r2SCAN meta-GGA gives Sr3MoO6 [R-3] (at 600 K) a phonon frequency below which 50% of the heat is carried of 47 cm^-1 and a phonon frequency below which 90% of the heat is carried of 128 cm^-1.
r2SCAN+rVV10 gives Ca₃SrSe₄ [#65] (600 K) a phonon frequency below which 50% of the heat is carried of 60 cm^-1 and a phonon frequency below which 90% of the heat is carried of 126 cm^-1.
r2SCAN meta-GGA predicts that SmPS [#62] (300 K) has a phonon frequency below which 50% of the heat is carried of 64 cm^-1 and a phonon frequency below which 90% of the heat is carried of 144 cm^-1.
r2SCAN meta-GGA gives Ca₃SrF₈ [#221] (300 K) a phonon frequency below which 50% of the heat is carried of 87 cm^-1 and a phonon frequency below which 90% of the heat is carried of 248 cm^-1.
r2SCAN+U gives Sr3Mn2TiO9 [P-3m1] (at 300 K) a phonon frequency below which 50% of the heat is carried of 107 cm^-1 and a phonon frequency below which 90% of the heat is carried of 356 cm^-1.
r2SCAN+U gives 2H-AgCoO2 [P63/mmc] (at 600 K) a phonon frequency below which 50% of the heat is carried of 158 cm^-1 and a phonon frequency below which 90% of the heat is carried of 329 cm^-1.
r2SCAN+U gives V₃ZnO₈ [#45] (600 K) a phonon frequency below which 50% of the heat is carried of 52 cm^-1 and a phonon frequency below which 90% of the heat is carried of 295 cm^-1.
r2SCAN meta-GGA predicts that cubic zirconium oxysulfide (300 K) has a phonon frequency below which 50% of the heat is carried of 80 cm^-1 and a phonon frequency below which 90% of the heat is carried of 198 cm^-1.
r2SCAN+rVV10 predicts that GaAuZn₂Te₄ [#121] (300 K) has a phonon frequency below which 50% of the heat is carried of 25 cm^-1 and a phonon frequency below which 90% of the heat is carried of 77 cm^-1.
r2SCAN meta-GGA gives Zn₃MgS₄ [#215] (300 K) a phonon frequency below which 50% of the heat is carried of 47 cm^-1 and a phonon frequency below which 90% of the heat is carried of 94 cm^-1.
r2SCAN+rVV10 gives ZrZn₆Ba₆S₁₄ [#140] (300 K) a phonon frequency below which 50% of the heat is carried of 35 cm^-1 and a phonon frequency below which 90% of the heat is carried of 237 cm^-1.
r2SCAN meta-GGA predicts that SnRuMnTa [#216] (300 K) has a phonon frequency below which 50% of the heat is carried of 94 cm^-1 and a phonon frequency below which 90% of the heat is carried of 190 cm^-1.
r2SCAN meta-GGA predicts that Ti₂CaSrGe₂O₁₀ [#4] (300 K) has a phonon frequency below which 50% of the heat is carried of 65 cm^-1 and a phonon frequency below which 90% of the heat is carried of 324 cm^-1.
r2SCAN meta-GGA gives Rh₂ZrHfSb₂ [#160] (300 K) a phonon frequency below which 50% of the heat is carried of 73 cm^-1 and a phonon frequency below which 90% of the heat is carried of 139 cm^-1.
r2SCAN meta-GGA predicts that RhAsS [#29] (300 K) has a phonon frequency below which 50% of the heat is carried of 89 cm^-1 and a phonon frequency below which 90% of the heat is carried of 155 cm^-1.
r2SCAN meta-GGA gives ReNa₅O₆ [#12] (300 K) a phonon frequency below which 50% of the heat is carried of 67 cm^-1 and a phonon frequency below which 90% of the heat is carried of 252 cm^-1.